DFT results

When Cd2Zn3Se3Te2 (space group R3m) (+1% biaxial strain in the (11-20) plane, other dimensions held) is calculated with PBEsol, the computed band gap is 0.00 eV.